DFT results

MgHfO3 in R3c, no. 161 by DFT (r2SCAN) → Ps 80.2 μC/cm², upper limit of the energy barrier to polarisation reversal 96.0 meV/atom, upper limit on the depth of the polar energy well 96.0 meV/atom, upper bound on the ideal switching field 26.2 MV/cm, E_nonpolar − E_polar 96.0 meV/atom